DFT results

r2SCAN ΔSCF on r2SCAN+rVV10 geometries run on α-cristobalite SiO2(101) with 4.9 single silanols per nm², C atom (bonded to H, 2 C and Sc; C-C 1.42 to 1.43 Å, C-Sc 2.44 Å) of intact adsorbed Sc(MeCp)3, coverage 0.61 per nm² (remark: its lab check passed, but had no case like this; partly dissociated, with a bond stretched by over 18%) finished: core-level C 1s binding energy (from the vacuum level of the adsorbate-free surface, calibrated to one measured line) = 288.33 eV
HSE06 run on monoclinic hafnium dioxide [P21/c], complex of a tungsten atom occupying a hafnium lattice site and a hafnium vacancy defect, spin magnetic moments of 0 and 1 μB in charge states 0 and -1, respectively (remark: one charge is never the lowest (negative U); the carrier changes its orbital on the way; one vibration describes it poorly; the host also self-traps holes; from an extrapolated curve; such barriers missed their lab check, and real ones can be far lower) finished: Marcus capture barrier (hole capture at charge -1) = 0.18 eV